{"formula": "hydroxylated rutile SnO₂(110) with terminal OH at 4.7 nm⁻² and bridging OH at 4.7 nm⁻²", "case": "reaction O-ZnMe* + H2O → O-Zn(OH)* + CH4 (co-reactant's ligand exchange; following O-H* + ZnMe2 → O-ZnMe* + CH4; the grafted Zn is bonded to one O and one OH of the surface), 1.29 nm² supercell", "xc": "HSE06-D3(BJ)//r²SCAN+rVV10", "remark": "r2SCAN+rVV10 missed its lab check on barriers; other bonds change too; sensitive to the slab's thickness", "reverse barrier from the adsorbed products [eV]": 1.43}